First-principles data

* a-GaZnO (Ga:Zn = 1:5), O atom (bonded to 4 Zn; 3.16 Å from the defect) at an O vacancy holding one H (charge +1; as H on metal; the missing O was bonded to 5 Zn; nearest metals Zn at 2.1 Å, Zn at 2.1 Å, Zn at 2.4 Å, Zn at 2.4 Å and Zn at 2.8 Å): r²SCAN (remark: not checked against measurements; a learned potential made the glass; without the cell's charged background, about 0.2 eV higher per unit of positive charge; with the core hole its sign may differ) initial-state contribution to the O 1s binding energy shift from the average over O atoms in the defect-free film 0.38 eV, ΔEB(O 1s, initial state) with respect to the same site in the defect-free cell 0.21 eV
* amorphous In-Ga-Zn-O (In:Ga:Zn = 1:1:2), O atom (bonded to 4 Zn; 3.62 Å from the defect) at an O vacancy (charge 0; the missing O was bonded to 1 In, 1 Ga and 2 Zn; nearest metals Ga at 1.6 Å, In at 1.6 Å, Zn at 2.7 Å, Zn at 2.9 Å and Ga at 3.1 Å): r²SCAN (remark: not checked against measurements; a learned potential made the glass; with the core hole its sign may differ) initial-state contribution to the O 1s binding energy shift from the average over O atoms in the defect-free film 0.31 eV, ΔEB(O 1s, initial state) with respect to the same site in the defect-free cell 0.02 eV
* amorphous In-Ga-Zn-O (In:Ga:Zn = 5:1:6), O atom (bonded to 3 In and 1 Zn; 2.65 Å from the defect) at an O vacancy holding one H (charge -1; as H on metal; the missing O was bonded to 3 In and 1 Ga; nearest metals In at 2.2 Å, In at 2.6 Å, Ga at 2.7 Å, In at 2.8 Å and In at 3.3 Å): r²SCAN (remark: not checked against measurements; a learned potential made the glass; it may ionize in a larger cell; metals trap two of the electrons, and in HSE06 such forms are almost never as stable as charge +1; without the cell's charged background, about 0.2 eV higher per unit of positive charge; with the core hole its sign may differ) initial-state contribution to the O 1s binding energy shift from the average over O atoms in the defect-free film 0.05 eV, ΔEB(O 1s, initial state) with respect to the same site in the defect-free cell -0.25 eV
* amorphous In-Ga-Zn-O (In:Ga:Zn = 2:3:1), O atom (bonded to 2 In and 1 Ga; 3.26 Å from the defect) at an O vacancy with one H 5.5 Å away (charge +1; as H on metal; the missing O was bonded to 1 In and 2 Ga; the metals nearest to the vacant site are Ga at 1.8 Å, Ga at 2.1 Å, In at 2.3 Å, Ga at 2.8 Å and Ga at 3.3 Å): r²SCAN (remark: not checked against measurements; a learned potential made the glass; without the cell's charged background, about 0.2 eV higher per unit of positive charge; with the core hole its sign may differ) initial-state contribution to the O 1s binding energy shift from the average over O atoms in the defect-free film 0.10 eV, ΔEB(O 1s, initial state) with respect to the same site in the defect-free cell 0.49 eV
* a-InGaO (In:Ga = 1:5), O atom (bonded to 3 Ga; 3.21 Å from the defect) at an O vacancy holding one H (charge +1; as H on metal; the missing O was bonded to 1 In and 2 Ga; nearest metals Ga at 1.7 Å, In at 2.1 Å, Ga at 2.3 Å, Ga at 3.2 Å and Ga at 3.4 Å): r²SCAN (remark: not checked against measurements; a learned potential made the glass; without the cell's charged background, about 0.2 eV higher per unit of positive charge; with the core hole its sign may differ) initial-state contribution to the O 1s binding energy shift from the average over O atoms in the defect-free film 0.04 eV, ΔEB(O 1s, initial state) with respect to the same site in the defect-free cell 0.08 eV
* amorphous In-Ga-Zn-O (In:Ga:Zn = 3:1:2), O atom (bonded to 1 In, 1 Ga and 2 Zn; 3.06 Å from the defect) at an O vacancy holding two H (charge +2; as one H on metal and a hydroxyl; the missing O was bonded to 1 In and 2 Zn; nearest metals Zn at 1.9 Å, Zn at 2.0 Å, In at 2.1 Å, In at 3.3 Å and Ga at 3.4 Å): r²SCAN (remark: not checked against measurements; a learned potential made the glass; without the cell's charged background, about 0.2 eV higher per unit of positive charge; with the core hole its sign may differ) initial-state contribution to the O 1s binding energy shift from the average over O atoms in the defect-free film 0.61 eV, ΔEB(O 1s, initial state) with respect to the same site in the defect-free cell 0.22 eV
* a-GaZnO (Ga:Zn = 1:2), O atom (bonded to 1 Ga and 3 Zn; 2.53 Å from the defect) at interstitial H (charge -1; as H on metal; nearest metals Zn at 1.7 Å, Ga at 1.7 Å, Zn at 2.7 Å, Zn at 3.0 Å and Zn at 3.1 Å): r²SCAN (remark: not checked against measurements; a learned potential made the glass; usually not the lowest form at this charge; without the cell's charged background, about 0.2 eV higher per unit of positive charge; with the core hole its sign may differ) initial-state contribution to the O 1s binding energy shift from the average over O atoms in the defect-free film -0.01 eV, ΔEB(O 1s, initial state) with respect to the same site in the defect-free cell 0.33 eV
* amorphous In-Ga-Zn-O (In:Ga:Zn = 2:1:1), O atom (bonded to 2 In and 2 Ga; 2.31 Å from the defect) at interstitial H (charge +1; as a hydroxyl; nearest metals In at 2.5 Å, In at 2.5 Å, Ga at 2.5 Å, Ga at 2.5 Å and In at 2.9 Å): r²SCAN (remark: not checked against measurements; a learned potential made the glass; without the cell's charged background, about 0.2 eV higher per unit of positive charge; with the core hole its sign may differ) initial-state contribution to the O 1s binding energy shift from the average over O atoms in the defect-free film 0.46 eV, ΔEB(O 1s, initial state) with respect to the same site in the defect-free cell 0.04 eV
* a-InGaO (In:Ga = 2:1), O atom (bonded to 3 In and 1 Ga; 3.33 Å from the defect) at an O vacancy holding two H (charge 0; as two H on metals; the missing O was bonded to 1 In and 2 Ga; nearest metals Ga at 2.0 Å, Ga at 2.1 Å, In at 2.4 Å, In at 2.9 Å and Ga at 3.6 Å): r²SCAN (remark: not checked against measurements; a learned potential made the glass; with the core hole its sign may differ) initial-state contribution to the O 1s binding energy shift from the average over O atoms in the defect-free film 0.11 eV, ΔEB(O 1s, initial state) with respect to the same site in the defect-free cell 0.13 eV
* a-InZnO (In:Zn = 2:1), O atom (bonded to 2 In and 1 Zn; to 3 In and 1 Zn without the defect; 3.93 Å from the defect) at interstitial H (charge -1; as a hydroxyl; nearest metals In at 2.4 Å, In at 2.6 Å, Zn at 2.7 Å, Zn at 2.7 Å and In at 2.8 Å): r²SCAN (remark: not checked against measurements; a learned potential made the glass; it may ionize in a larger cell; metals trap two of the electrons, and in HSE06 such forms are almost never as stable as charge +1; without the cell's charged background, about 0.2 eV higher per unit of positive charge; with the core hole its sign may differ) initial-state contribution to the O 1s binding energy shift from the average over O atoms in the defect-free film -0.38 eV, ΔEB(O 1s, initial state) with respect to the same site in the defect-free cell -0.50 eV
* amorphous In-Ga-Zn-O (In:Ga:Zn = 1:3:6), O atom (bonded to 2 In and 2 Zn; 3.15 Å from the defect) at two interstitial H from a split H2 (charge 0; as one H on metal and a hydroxyl; the metals nearest to either H are Zn at 1.7 Å, Zn at 1.8 Å, Ga at 2.3 Å, Zn at 2.5 Å and In at 2.7 Å): r²SCAN (remark: not checked against measurements; a learned potential made the glass; with the core hole its sign may differ) initial-state contribution to the O 1s binding energy shift from the average over O atoms in the defect-free film -0.21 eV, ΔEB(O 1s, initial state) with respect to the same site in the defect-free cell 0.15 eV
* a-GaZnO (Ga:Zn = 1:1), O atom (bonded to 3 Zn; 3.81 Å from the defect) at an O vacancy holding two H (charge +2; as one H on metal and a hydroxyl; the missing O was bonded to 2 Ga and 1 Zn; nearest metals Ga at 1.8 Å, Zn at 2.2 Å, Ga at 2.9 Å, Zn at 3.1 Å and Ga at 3.2 Å): r²SCAN (remark: not checked against measurements; a learned potential made the glass; without the cell's charged background, about 0.2 eV higher per unit of positive charge; with the core hole its sign may differ) initial-state contribution to the O 1s binding energy shift from the average over O atoms in the defect-free film -0.75 eV, ΔEB(O 1s, initial state) with respect to the same site in the defect-free cell 0.09 eV
* a-InGaO (In:Ga = 1:2), O atom (bonded to 1 In and 2 Ga; 2.92 Å from the defect) at an O vacancy holding two H (charge 0; as two H on metals; the missing O was bonded to 1 In and 2 Ga; nearest metals Ga at 2.0 Å, Ga at 2.2 Å, In at 2.3 Å, Ga at 2.8 Å and Ga at 3.5 Å): r²SCAN (remark: not checked against measurements; a learned potential made the glass; with the core hole its sign may differ) initial-state contribution to the O 1s binding energy shift from the average over O atoms in the defect-free film 0.39 eV, ΔEB(O 1s, initial state) with respect to the same site in the defect-free cell 0.07 eV
* a-InZnO (In:Zn = 1:1), O atom (bonded to 4 In; 3.29 Å from the defect) at interstitial H (charge -1; as a hydroxyl; nearest metals Zn at 2.5 Å, Zn at 2.7 Å, In at 2.8 Å, In at 2.8 Å and In at 3.0 Å): r²SCAN (remark: not checked against measurements; a learned potential made the glass; it may ionize in a larger cell; metals trap two of the electrons, and in HSE06 such forms are almost never as stable as charge +1; without the cell's charged background, about 0.2 eV higher per unit of positive charge; with the core hole its sign may differ) initial-state contribution to the O 1s binding energy shift from the average over O atoms in the defect-free film -0.05 eV, ΔEB(O 1s, initial state) with respect to the same site in the defect-free cell 0.13 eV
* amorphous In-Ga-Zn-O (In:Ga:Zn = 2:1:2), O atom (bonded to 1 In and 3 Zn; 3.28 Å from the defect) at an O vacancy (charge 0; the missing O was bonded to 1 In, 1 Ga and 1 Zn; nearest metals Ga at 1.7 Å, Zn at 1.8 Å, Zn at 2.6 Å, In at 2.9 Å and Ga at 3.7 Å): r²SCAN (remark: not checked against measurements; a learned potential made the glass; with the core hole its sign may differ) initial-state contribution to the O 1s binding energy shift from the average over O atoms in the defect-free film 0.29 eV, ΔEB(O 1s, initial state) with respect to the same site in the defect-free cell 0.11 eV
* amorphous In-Ga-Zn oxide (In:Ga:Zn = 2:1:3), O atom (bonded to 2 In, 1 Ga and 1 Zn; 2.35 Å from the defect) at interstitial H (charge -1; as a hydroxyl; nearest metals In at 2.5 Å, In at 2.5 Å, Zn at 2.9 Å, In at 2.9 Å and Zn at 3.0 Å): r²SCAN (remark: not checked against measurements; a learned potential made the glass; metals trap two of the electrons, and in HSE06 such forms are almost never as stable as charge +1; includes a lasting rearrangement of the glass; without the cell's charged background, about 0.2 eV higher per unit of positive charge; with the core hole its sign may differ) initial-state contribution to the O 1s binding energy shift from the average over O atoms in the defect-free film 0.32 eV, ΔEB(O 1s, initial state) with respect to the same site in the defect-free cell 0.08 eV
* a-InZnO (In:Zn = 1:2), O atom (bonded to 2 In and 1 Zn; 2.68 Å from the defect) at interstitial H (charge -1; as a hydroxyl; nearest metals Zn at 2.4 Å, Zn at 2.4 Å, Zn at 2.4 Å, Zn at 2.4 Å and In at 2.5 Å): r²SCAN (remark: not checked against measurements; a learned potential made the glass; it may ionize in a larger cell; metals trap two of the electrons, and in HSE06 such forms are almost never as stable as charge +1; without the cell's charged background, about 0.2 eV higher per unit of positive charge; with the core hole its sign may differ) initial-state contribution to the O 1s binding energy shift from the average over O atoms in the defect-free film -0.16 eV, ΔEB(O 1s, initial state) with respect to the same site in the defect-free cell -0.08 eV
* a-InZnO (In:Zn = 5:1), O atom (bonded to 2 In and 1 Zn; to 3 In and 1 Zn without the defect; 1.68 Å from the defect) at interstitial H (charge -1; as a hydroxyl; nearest metals Zn at 2.4 Å, In at 2.6 Å, In at 2.9 Å, In at 3.0 Å and In at 3.0 Å): r²SCAN (remark: not checked against measurements; a learned potential made the glass; the structure isn't a minimum in HSE06; it may ionize in a larger cell; metals trap two of the electrons, and in HSE06 such forms are almost never as stable as charge +1; includes a lasting rearrangement of the glass; without the cell's charged background, about 0.2 eV higher per unit of positive charge; with the core hole its sign may differ) initial-state contribution to the O 1s binding energy shift from the average over O atoms in the defect-free film -0.64 eV, ΔEB(O 1s, initial state) with respect to the same site in the defect-free cell -0.65 eV
* a-InGaO (In:Ga = 1:1), O atom (bonded to 3 In; 3.09 Å from the defect) at an O vacancy (charge 0; the missing O was bonded to 3 In and 1 Ga; nearest metals Ga at 1.6 Å, In at 2.1 Å, In at 2.3 Å, In at 2.6 Å and In at 3.2 Å): r²SCAN (remark: not checked against measurements; a learned potential made the glass; with the core hole its sign may differ) initial-state contribution to the O 1s binding energy shift from the average over O atoms in the defect-free film -0.49 eV, ΔEB(O 1s, initial state) with respect to the same site in the defect-free cell 0.04 eV
* a-Ga₂O₃, O atom (bonded to 3 Ga; 2.62 Å from the defect) at an O vacancy holding one H (charge -1; as H on metal; the missing O was bonded to 3 Ga; nearest metals Ga at 1.5 Å, Ga at 1.7 Å, Ga at 2.0 Å, Ga at 3.1 Å and Ga at 3.3 Å): r²SCAN (remark: not checked against measurements; a learned potential made the glass; metals trap two of the electrons; without the cell's charged background, about 0.2 eV higher per unit of positive charge; with the core hole its sign may differ) initial-state contribution to the O 1s binding energy shift from the average over O atoms in the defect-free film 0.21 eV, ΔEB(O 1s, initial state) with respect to the same site in the defect-free cell 0.02 eV
* amorphous In-Ga-Zn-O (In:Ga:Zn = 3:1:1), O atom (bonded to 4 In; 2.41 Å from the defect) at an O vacancy with one H 3.4 Å away (charge -1; as H on metal; the missing O was bonded to 2 In, 1 Ga and 1 Zn; the metals nearest to the vacant site are In at 1.9 Å, In at 1.9 Å, In at 2.5 Å, Zn at 2.5 Å and Ga at 3.3 Å): r²SCAN (remark: not checked against measurements; a learned potential made the glass; metals trap two of the electrons, and in HSE06 such forms are almost never as stable as charge +1; without the cell's charged background, about 0.2 eV higher per unit of positive charge; with the core hole its sign may differ) initial-state contribution to the O 1s binding energy shift from the average over O atoms in the defect-free film 0.12 eV, ΔEB(O 1s, initial state) with respect to the same site in the defect-free cell 0.01 eV
* a-GaZnO (Ga:Zn = 2:1), O atom (bonded to 2 Ga and 2 Zn; 3.16 Å from the defect) at an O vacancy holding one H (charge +1; as H on metal; the missing O was bonded to 3 Ga; nearest metals Ga at 1.7 Å, Ga at 2.1 Å, Ga at 3.0 Å, Ga at 3.0 Å and Zn at 3.1 Å): r²SCAN (remark: not checked against measurements; a learned potential made the glass; without the cell's charged background, about 0.2 eV higher per unit of positive charge; with the core hole its sign may differ) initial-state contribution to the O 1s binding energy shift from the average over O atoms in the defect-free film -0.02 eV, ΔEB(O 1s, initial state) with respect to the same site in the defect-free cell 0.07 eV
* amorphous In-Zn oxide (In:Zn = 1:3), O atom (neighbours Zn at 1.95 Å (which has 4 O), Zn at 2.01 Å (4 O), Zn at 2.02 Å (4 O), In at 2.28 Å (6 O)), defect-free, quenched sample 5: r²SCAN (remark: not checked against measurements; a learned potential made the glass) initial-state contribution to the O 1s binding energy shift from the average over O atoms in the defect-free film -0.20 eV
* a-GaZnO (Ga:Zn = 5:1), O atom (bonded to 2 Ga and 1 Zn; 3.96 Å from the defect) at an O vacancy (charge 0; the missing O was bonded to 2 Ga and 1 Zn; nearest metals Ga at 1.6 Å, Ga at 1.6 Å, Zn at 2.3 Å, Ga at 2.9 Å and Ga at 3.2 Å): r²SCAN (remark: not checked against measurements; a learned potential made the glass; with the core hole its sign may differ) initial-state contribution to the O 1s binding energy shift from the average over O atoms in the defect-free film 0.03 eV, ΔEB(O 1s, initial state) with respect to the same site in the defect-free cell 0.04 eV